{"formula": "Si(001)/SiO2/HfO2 stack", "case": "Si atom (bonded to 3 Si at 2.32 to 2.34 Å and 1 As at 2.38 Å; bonded to the added As; 2.0 Å into the Si from the Si/SiO2 interface at the channel's upper face) at a Si dangling bond (backed by two Si and one O) with As in place of the Si (charge 0; 0.5 Å into the Si from the Si/SiO2 interface at the channel's upper face) in a stack", "xc": "HSE06 ΔSCF", "remark": "atoms' shifts narrowly missed their lab check; one small model of the interface; the frozen core made Si's shifts 12% too large in test molecules", "Si 2p core-level shift relative to the mean binding energy inside defect-free Si [eV]": -0.14}
{"formula": "surface step RhCl(PF3)2* + Si* → Rh(PF3)2* + SiCl* on the (111) face of rhodium", "xc": "RPBE//rev-vdW-DF2", "remark": "this method puts whole depositions too far uphill", "ΔE_r (each adsorbed species calculated separately) [eV]": -0.76}
{"formula": "4H-SiC", "case": "oxygen interstitial defect adjacent to antisite carbon on the silicon sublattice, 4H polytype, charge 0, C1 symmetry, local vibrational mode: the 2nd highest of 6", "xc": "DFT (r2SCAN)", "remark": "may lie within the host's longitudinal optical band", "wave number within the harmonic approximation [1/cm]": 998, "vibrational frequency in the harmonic approximation with the defect's C labelled as ¹³C rather than ¹²C [1/cm]": 980, "ω_harm (one ¹²C → ¹³C, 1.41 Å from defect O) [1/cm]": 990}
{"formula": "amorphous InGaZnO4 generated with a cooling rate of 3 K/ps", "case": "In atom (neighbours O at 2.16, 2.16, 2.17, 2.22, 2.22 and 2.24 Å; nearest metal Ga at 3.05 Å; 5.52 Å from the defect) at an O vacancy holding one H (charge 0; as H on metal; the missing O was bonded to 2 In, 1 Ga and 1 Zn; nearest metals In at 1.6 Å, Ga at 2.3 Å, Zn at 2.3 Å, In at 2.4 Å and Ga at 3.4 Å)", "xc": "HSE06 on r2SCAN geometries", "remark": "a learned potential made the glass; it may ionize in a larger cell; this form is never the stable one in HSE06", "s-orbital spin population in the atom's PAW sphere [electrons]": 0.003, "p-electron spin moment of the atom within its PAW sphere [electrons]": 0.000, "d contribution to the atomic spin moment inside the PAW sphere [electrons]": 0.000}
{"formula": "ZrAl3", "sg": "I4/mmm, No. 139", "case": "vacant aluminum site, D0_23 lattice, crystallographic site with 4 equivalent positions per conventional cell and site symmetry mmm.", "xc": "r2SCAN + dilute-defect thermodynamics with r2SCAN vibrations", "remark": "this method missed its lab check on diffusion in compounds", "lg c_d at thermal equilibrium, 400 °C, stoichiometric material, c_d per lattice site": -13.0, "log₁₀ of the thermal-equilibrium defect concentration per lattice site at 400 °C for an 0.2 at.% Al excess": -15.9, "log₁₀ of the thermal-equilibrium defect concentration per lattice site at 400 °C for an 0.2 at.% Zr excess": -10.7}
{"formula": "gaseous [BMe2(NH2)]2", "xc": "PBE0-D3(BJ)", "permanent dipole moment [D]": 0.00, "E(HOMO) [eV]": -7.58, "calculated HOMO–LUMO gap [eV]": 7.20, "zero point energy [kJ/mol]": 567.1, "standard absolute molar entropy, 298 K [J/(mol K)]": 396, "harmonic vibrational frequency of the most intense IR band [1/cm]": 1095}
{"formula": "gaseous Ga(OH)3", "case": "name: trihydroxogallium", "xc": "CCSD(T)//ωB97X-D3(BJ)", "remark": "not checked against measurements", "first vertical ionization energy [eV]": 11.90, "first adiabatic ionization energy [eV]": 11.11, "electron affinity (adiabatic) [eV]": 0.52, "vertical photodetachment energy of the anion [eV]": 1.96}
{"formula": "otherwise clean Si(001)-(2×1) surface", "case": "band of the bend of GeH bonded to three Si (2 modes per cell) at the reacting site before the step Cl* + H* → HCl(g) (at the two atoms of one dimer (Si-Cl and Ge-H)), A_cell = 2.4 nm²", "xc": "DFT (PBEsol)", "intensity-weighted mean harmonic frequency [1/cm]": 535}
{"formula": "gaseous Sn(vinyl)", "case": "name: vinyltin", "xc": "ωB97M-V without VV10//ωB97X-D3(BJ)", "remark": "not checked against measurements", "average static electronic dipole polarizability [Å³]": 11.7}
{"formula": "SiO2 on Si(001) (model 3)", "case": "Si dangling bond (backed by three Si, a centre of the Pb family) with added Cl near the interface, 0.9 Å into the Si from interface 1", "xc": "HISS", "remark": "one site in one model; the site was built around H, so may be tight; a lower structure may be missing; not checked against measurements", "passivation energy relative to Cl2 molecules (negative if exothermic) with the Fermi level at Si midgap [eV]": -2.65, "ΔE_pass (from HCl, 1/2 H2 released, E_F at Si midgap, negative if exothermic) [eV]": -1.63}
{"formula": "amorphous InGaZnO_x (In/Ga/Zn molar ratio 1/3/2)", "case": "H atom (neighbours Zn at 1.62 Å (which has 3 O), In at 2.17 Å (4 O); nearest O at 2.25 and 2.39 Å) at interstitial H (charge 0; as H on metal; nearest metals Zn at 1.6 Å, In at 2.2 Å, Ga at 2.5 Å, Ga at 3.1 Å and Ga at 3.2 Å)", "xc": "LAK on r2SCAN geometries", "remark": "a learned potential made the glass; the structure isn't a minimum in HSE06; this form is never the stable one in HSE06", "A_iso(¹H) [MHz]": 232, "¹H A-tensor principal value (smallest by absolute value) [MHz]": 231, "¹H hyperfine interaction along the principal axis of second-strongest coupling [MHz]": 232, "largest-magnitude eigenvalue of the ¹H hyperfine matrix [MHz]": 233}
{"formula": "Ru(0001) (clean surface)", "case": "ordered monolayer of the thiol C12H26S (R-SH → RS* + ½ H2, R = dodecyl), 1-molecule cell, 3.97 molecules/nm²", "xc": "optB88-vdW on rev-vdW-DF2 geometries", "remark": "not checked against measurements; noisy by about 0.05 eV", "substrate workfunction (WF) before SAM deposition [eV]": 5.32}
{"formula": "clean RuAl(110) surface", "case": "surface Ru atom (bonded to 6 Al and 4 Ru, and to C and O of the adsorbate; 0.1 Å above the adsorbate-free surface's top heavy atom) beside intact adsorbed acetic acid, at a coverage of 1.00/nm²", "xc": "r2SCAN ΔSCF on r2SCAN+rVV10 geometries", "remark": "its lab check passed, but had no case like this", "ΔE_B(Ru 3d5/2) relative to the substrate line [eV]": 0.46, "initial-state part of BE(Ru 3d5/2) − BE(substrate Ru 3d5/2) [eV]": 0.44, "final-state relaxation term in BE(Ru 3d5/2) − BE(substrate Ru 3d5/2) [eV]": 0.02}
{"formula": "the reaction SiBr2Cl2* → SiBrCl2* + Br* on Si-terminated tetragonal MoSi2(112)", "xc": "optB88-vdW//rev-vdW-DF2", "remark": "not checked against measurements", "ΔE_r (each adsorbed species calculated separately) [eV]": -1.56}
{"formula": "the reaction SiBr2N(CH3)2* → SiBrN(CH3)2* + Br* on Si-terminated TiSi(210) (axes b < c < a)", "xc": "rev-vdW-DF2", "remark": "not checked against measurements", "ΔE_r (each adsorbed species calculated separately) [eV]": -0.28}
{"formula": "In-Zn-O in the amorphous phase (In:Zn at. ratio 1:5)", "case": "In atom (neighbours O at 2.13, 2.13, 2.15, 2.17 and 2.18 Å; nearest metal Zn at 2.97 Å; 5.35 Å from the defect) at an O vacancy (charge +1; the missing O was bonded to 4 Zn; nearest metals Zn at 1.9 Å, Zn at 1.9 Å, Zn at 2.0 Å, Zn at 2.1 Å and Zn at 3.5 Å)", "xc": "HSE06 on r2SCAN geometries", "remark": "not checked against measurements; a learned potential made the glass; it may ionize in a larger cell; this method's Ga and In couplings were 30 to 70% too small in two measured radicals; the isotropic part lacks core polarization; this form is never the stable one in HSE06", "A_iso(¹¹⁵In) [MHz]": 44.8, "¹¹⁵In hyperfine coupling tensor principal component (smallest in magnitude) [MHz]": 43.9, "principal hyperfine parameter A_ii of ¹¹⁵In (second largest in magnitude) [MHz]": 44.0, "principal value of A(¹¹⁵In) with the largest magnitude [MHz]": 46.4}